DFT results

Q: What does HSE06 ΔSCF on r²SCAN+rVV10 geometries give for an O atom (in C12H29HfO4; bonded to H, C and Hf; donating an H bond to O) of reacted Hf(OiPr)4 (turned into C12H29HfO4 (with H from the slab, on O)) on α-cristobalite SiO2 (101) with silanol number α_OH = 4.9 nm⁻² (single silanols) (adsorbed at an areal density of 0.61/nm²) (remark: not checked against measurements; other products may be lower)?
A: The core-level O 1s binding-energy shift (relative to O bonded to C and Hf in gaseous Hf(OiPr)4) is 2.07 eV.

Task: estimate the PBEsol ΔSCF on HSE06+D3(BJ) geometries result for an O atom (bonded to 1 H at 0.97 Å and 2 Al at 1.84 to 1.96 Å; 1.3 Å into the amorphous Al2O3 from the interface) in a stack of amorphous Al2O3 on single-layer WSe2 (remark: atoms' shifts narrowly missed their lab check; one small model of the interface).
Answer: core-level shift (CLS) of O 1s from its mean binding energy at interior sites of the amorphous Al2O3 1.31 eV, initial-state shift ΔE_B of the O 1s level relative to its mean in the interior of the amorphous Al2O3 1.18 eV and O 1s final-state shift vs. the mean BE inside the a-Al2O3 layer 0.13 eV